Computed values

PBE+D3 gives Ca2SbCl (space group P3m1, no. 156) (remark: doubtful) a harmonic average of the effective mass of holes over crystal directions of 0.800 m₀.
PBEsol gives V2NbWO8 (space group Imm2) an average DOS within approximately ±0.4 eV of the Fermi level of 0.499 states/eV per atom and a spin polarization near the Fermi level of 23.59 %.
HSE06@PBE gives Cd4Hg2S3Se3 (space group P1, no. 1) a computed largest gap near EF of 1.043 eV and a computed E_LUMO − E_HOMO of 1.043 eV.
PBEsol predicts that ordered Hg0.5Zn0.5S0.5Se0.5(11-20) surface (space group P3m1, no. 156) (6.1 Å film) has a conduction band minimum below the vacuum level of 4.2 eV.
PET-MAD-S 1.6 (machine-learned potential) gives Ga3AsSb2 (space group Imm2, no. 44) a ΔEf of -0.3 eV atom⁻¹.
PBEsol predicts that ordered Sn0.25Ge0.375Si0.375 (space group P3m1, no. 156) has a lattice parameter a of 4.100 angstrom and a c of 13.44 angstrom.
SevenNet-0 (machine-learned potential) gives a neutral H interstitial in Ta2O5 (space group Cmmm) (28-atom cell, O-rich) a defect formation energy of 0.1 eV.
PBE gives a neutral Nb vacancy (V_Nb) in orthorhombic perovskite potassium niobate (30-atom cell) a total spin moment ms of the cell of 1 Bohr magnetons and a maximum local spin moment of 0.340 Bohr magnetons.